With harmonic transition-state theory on r²SCAN+rVV10//rev-vdW-DF2, we obtain for the reaction Ni(Cp)* + H* → Ni* + CpH* on Al/Ni-terminated NiAl(110) (remark: the same calculation in rev-vdW-DF2 missed its lab check on barriers; the saddle is only one stage's, and another may be higher; DFT didn't follow the whole path) a log10 k_fwd (s⁻¹ per site, unit coverages) at 200 °C of -18.8, a log10 k_fwd (s⁻¹ per site, unit coverages) at 300 °C of -13.4, a log10 k_fwd (s⁻¹ per site, unit coverages) at 400 °C of -9.6 and a base-10 logarithm of the per-site reverse rate constant in s⁻¹ at 300 °C and unit coverages of 4.5.

Calculations on a free-standing ZrO2 slab (parent phase: polar orthorhombic Pca21, orientation: (011), cation layers: 8) (ε_biaxial = +3%, 1 OH⁻(ads) on P+ and 1 H⁺(ads) on P− per cell of area 40 Å², polar axis ∥ [001]) with r²SCAN on r²SCAN+rVV10 geometries (remark: not checked against measurements) yield an E_rel of the parent bulk at equal strain (ref. unstrained bulk m-phase, P21/c) of 99.3 meV per cation.

Calculations on a Ga atom (with a share of the trapped electrons; neighbours O at 1.83, 1.90 and 1.99 Å; nearest metal In at 2.57 Å; 2.92 Å from the defect) at interstitial H (charge -1; as a hydroxyl; nearest metals Zn at 2.4 Å, Zn at 2.5 Å, Zn at 2.8 Å, In at 2.9 Å and Ga at 2.9 Å) in amorphous In-Ga-Zn oxide (In:Ga:Zn = 1:3:2) with r²SCAN ΔSCF (remark: not checked against measurements; a learned potential made the glass; metals trap two of the electrons, and in HSE06 such forms are almost never as stable as charge +1; without the cell's charged background, about 0.2 eV higher per unit of positive charge) yield a Ga 2p chemical shift in binding energy, referenced to the average of all Ga sites in the defect-free film of -0.54 eV.

Calculations on 1L-In2S3 (α-In2Se3 type) (at -1% biaxial strain, in a form with sixfold metals and the middle anion moved towards a lower metal, on the polar form's lattice) with r²SCAN+rVV10 (remark: not checked against measurements) yield a total energy minus that of the polar structure of -54.79 meV per 5-atom cell.

With harmonic transition-state theory on RPBE//rev-vdW-DF2, we obtain for the reaction Mo(CH2CHCH2)Cp(CO)2* → Mo(CH2CHCH)Cp(CO)2* + H* on Mo(110) precovered with 2.9 CH2CHCH2 per nm² (1.75 nm² surface supercell) (remark: the layer rearranges into a higher form than its reference, and a lower one may exist; the search may have missed a lower arrangement of the layer; only an estimate, as no saddle converged; may be too fast, as any rise to the separated fragments isn't counted) a log10 of the reactive sticking coefficient at 300 °C, neglecting site blocking by the layer of -17.3.

Calculations on an F atom (in F6Mo; bonded to Mo; one of 3 alike) of reacted MoF6 (turned into F6MoO (with O from the slab, on In and Zn)) on InGaZnO4 (amorphous, 6.9 surface OH per nm²) (at a coverage of 0.86/nm²) with r²SCAN ΔSCF on r²SCAN+rVV10 geometries (remark: not checked against measurements; one small patch, and a learned potential made the glass; the surface is metastable, as it has a lower form; other products may be lower) yield a F 1s BE shift, initial-state part (reference: F bonded to Mo in gas-phase MoF6) of -2.14 eV.

Calculations on an O atom (bonded to 2 In and 2 Ga; 3.15 Å from the defect) at interstitial H (charge +1; as a hydroxyl; nearest metals Ga at 2.4 Å, Ga at 2.5 Å, In at 2.6 Å, In at 2.9 Å and In at 3.1 Å) in In-Ga-O in the amorphous phase (In:Ga at. ratio 1:2) with DFT (r2SCAN) (remark: such values missed their lab check; a learned potential made the glass) yield a ¹⁷O C_Q of -2.98 MHz and an EFG tensor asymmetry of 0.83.

With DFT (LDA), we obtain for centrosymmetric orthorhombic (Pbcn) HfO2 with Lu dopants on 3.12% and Nb dopants on 3.12% of the metal sites (stress-free, Hf30LuNbO64 SQS supercell, one configuration) (remark: not checked against measurements) an energy above the polar orthorhombic phase (Pca2_1) of 120.7 meV per formula unit.

With rev-vdW-DF2, we obtain for Al(N(CH3)2)2(iPr-amd) adsorbed on Al/Co-terminated CoAl(110) (iPr-amd: N,N'-diisopropylacetamidinate) a change in zero-point energy upon adsorption of 0.07 eV, a Bader charge on the adsorbate (net) of -0.37 e, a Δφ on adsorption at 1.6 nm² per adsorbate of -1.37 eV and an upper end of the adsorbate's harmonic vibrational spectrum of 3091 1/cm.

Calculations on one Ir adatom on freestanding intact graphene with the in-plane lattice expanded by 4% biaxially with RPBE on r²SCAN+rVV10 geometries (remark: not checked against measurements) yield an energy barrier for passing through the monolayer from the landing site of 5.53 eV.

Calculations on an O vacancy with added H near the interface of amorphous Al2O3 on amorphous InGaZnO4 (0.2 Å into the amorphous InGaZnO4 from interface 1) with hybrid DFT (HSE06) (remark: one site in one model; the glass itself may hold the carrier; the passivant doesn't stay bonded at the defect; its depth differs with its charge; this method missed its lab check) yield an E(+3/+1) − EV, with EV of amorphous InGaZnO4 of 2.61 eV.

With RPBE on rescaled r²SCAN geometries (VASP), we obtain for substitutional Be on the Ru site at the (111) intrinsic stacking fault in cubic Ru in No. 225 (relative to the bulk site) (remark: not checked against measurements) an E_seg (hexagonal stacking, 1.1 Å from the fault midplane) of 0.106 eV, a site energy at 3.2 Å from the fault center (cubic stacking) of 0.024 eV and a site energy at 5.4 Å from the fault center (cubic stacking) of -0.061 eV.

Calculations on a two-atom system of uncharged Y and Sn in free space (state: lowest found, energy reference: free atoms) with scalar-relativistic MP2 (remark: not checked against measurements) yield a V(r = 2.6 Å) of -1.482 eV.

Calculations on a zinc interstitial in Si (charge +1, spin 1/2, about Td symmetry, nucleus: Si with 4 Si at 2.36 Å, 7.08 Å from the atom with the most spin, mean of 4 alike) with hybrid DFT (HSE06) (remark: probably depends on the cell's size; the isotropic part lacks core polarization) yield a Fermi-contact hyperfine coupling a for silicon-29 of -2.48 MHz and a b(²⁹Si) (A∥ = a + 2b) of 0.01 MHz.

With hybrid DFT (HSE06), we obtain for Si_Zn-H complex near the a-Al2O3/a-InGaZn4O7 interface (2.6 angstroms inside the InGaZn4O7 (amorphous) from interface 1) (remark: one site in one model; this method missed its lab check) an isotropic In-115 hyperfine coupling constant of the atom with the largest spin density, charge state +2 of 4671.2 MHz.

Calculations on a free-standing (111) film of 5 cation layers cut from polar orthorhombic (Pca21) HfO2 (polar axis c, with 2 × (OH⁻ added on the positive face and H⁺ added on the negative face) per 45 Å² cell) with r²SCAN+rVV10 (remark: not checked against measurements) yield an average bond length in cation layer 1 from the positive polar surface of 2.112 Å, an average bond length in cation layer 2 from the positive polar surface of 2.139 Å, an average bond length in cation layer 3 from the positive polar surface of 2.137 Å, an average bond length in cation layer 4 from the positive polar surface of 2.137 Å and an average bond length in cation layer 5 from the positive polar surface of 2.112 Å.